Simulation summary

Experiment gives ZnO (zincite, P63mc) a density of 5.6 g/cm³. With r²SCAN, we obtain for h-BN-type ZnO (P63/mmc) a lattice constant a of 3.417 Å, a lattice constant c of 4.477 Å, a density of 5.970 g/cm³, a mean distance to the nearest neighbour of 1.973 Å and a mean distance from Zn to its 5 nearest neighbours of 2.079 Å.
Calculations on Sn4NiPd (P4/mmm) (at a pressure of 4 GPa) with r²SCAN yield a lattice constant a of 4.416 Å, a lattice constant c of 6.333 Å, a density of 8.604 g/cm³, a mean distance to the nearest neighbour of 2.695 Å, a shortest distance from Ni to its first shell of neighbours of 2.684 Å and a longest distance from Ni to its first shell of neighbours of 2.684 Å.